Simulation summary

Formula	System	Theory	Remark	Result
wurtzite aluminum nitride	Ca_Al-B_Al pair, charge 0, Cs symmetry, local vibrational mode: the 2nd highest of 2	HSE06 at r2SCAN's lattice	may lie within the host's longitudinal optical band	ω_harm 960 cm^-1
wurtzite gallium nitride	Fe_Ga-B_Ga pair, charge 0, C1 symmetry, local vibrational mode: the 5th highest of 7, in a phonon gap	r2SCAN	its lab check passed, but had no case like this	ω_harm 458 cm^-1; ω_harm (defect B: ¹¹B → ¹⁰B) 462 cm^-1